| crystal | space group | case | functional | remark | result |
|---|---|---|---|---|---|
| the gas-phase protolysis Hf(CH3O)2(OH)2 + H2O → Hf(CH3O)(OH)3 + CH3OH | - | - | transition-state theory with Eckart tunneling on r2SCAN-D4//ωB97X-D3(BJ) | the same calculation in ωB97M-V missed its lab check on rates; overstated, as the saddle lies below the reactants | base-10 logarithm of the limiting high-pressure rate constant k∞ in cm³ molecule⁻¹ s⁻¹ at 100 °C -11.6; base-10 logarithm of the limiting high-pressure rate constant k∞ in cm³ molecule⁻¹ s⁻¹ at 200 °C -12.1; base-10 logarithm of the limiting high-pressure rate constant k∞ in cm³ molecule⁻¹ s⁻¹ at 300 °C -12.4; base-10 logarithm of the limiting high-pressure rate constant k∞ in cm³ molecule⁻¹ s⁻¹ at 400 °C -12.6 |
| rutile TiO2 | P42/mnm | As on O's site | DD-RSH-CAM | this charge state isn't settled | d_min(As–O), q = +7 1.65 Å; displacement of As from the lattice site in charge state +7 1.68 Å |
| O diffusion along the Σ7 (0001) twist grain boundary in hcp Ru | - | - | r²SCAN | this method missed its lab check | substitutional oxygen energy relative to the most stable oxygen state there 0.60 eV; relative energy of interstitial O, referenced to the most stable O state there 0.00 eV |
| tetragonal HfO₂:Ca,W (P42/nmc, 6.25% Ca and 6.25% W relative to all cations) | - | stress-free, one quasi-random Hf28Ca2W2O64 cell | LDA | the same calculation in r2SCAN+rVV10 missed its lab check; the tetragonal cell is distorted, and is tetragonal only on average | relative energy (polar Pca2_1 phase = 0) 19.9 meV per formula unit |
| ZrN | Fm-3m | in tension along [211], other stresses relaxed | RPBE | - | true tensile stress σ at ε = 1% 3.22 GPa; true tensile stress σ at ε = 2.5% 7.89 GPa; true tensile stress σ at ε = 5% 15.1 GPa; true tensile stress σ at ε = 7.5% 21.4 GPa; true tensile stress σ at ε = 10% 26.1 GPa; true tensile stress σ at ε = 12.5% 29.2 GPa |
| zinc-blende GaP | F-43m | Au on Ga's site, charge +1, spin 3/2, about Td symmetry, nucleus: Ga with 4 P at 2.35 to 2.37 Å, 3.85 Å from the atom with the most spin, mean of 12 alike | r2SCAN on HSE06 geometries | the ground state is unsure; the isotropic part lacks core polarization; in a test radical the isotropic part was over 25% off the all-electron value | Fermi contact term for ⁶⁹Ga -5.10 MHz; axial hyperfine coupling constant b of ⁶⁹Ga (with A∥ = a + 2b) 1.65 MHz |
| bare tetragonal SrTiO3(001), TiO2-ended | - | ordered monolayer of the sulfonic acid C6H6O3S (R-SO3H → RSO3* + H*, R = phenyl, H* on a surface anion), 2.2 molecules per nm², 2 per cell | optB88-vdW on rev-vdW-DF2 geometries | this kind of calculation missed its lab check; such changes were mostly too negative | ΔΦ (vacuum level shift, no band bending) 0.56 eV |
| α-cristobalite SiO₂(101) slab with 4.9 single Si–OH groups per square nanometer of surface | - | reaction O-AlMeCl* + H → O-AlCl(CH2)* + H2 (hydrogen abstraction by a radical; following O-H* + AlMe2Cl → O-AlMeCl* + CH4; the grafted Al is bonded to one O and one OH of the surface), 1.63 nm² cell | transition-state theory on rev-vdW-DF2//r2SCAN+rVV10 | not checked against measurements | log10 of the pseudo-first-order rate constant (s⁻¹) for reaction of a free site with the gas at 1 Torr and 100 °C 4.4; log10 of the pseudo-first-order rate constant (s⁻¹) for reaction of a free site with the gas at 1 Torr and 200 °C 4.3; log10 of the pseudo-first-order rate constant (s⁻¹) for reaction of a free site with the gas at 1 Torr and 300 °C 4.3; log10 of the pseudo-first-order rate constant (s⁻¹) for reaction of a free site with the gas at 1 Torr and 400 °C 4.2 |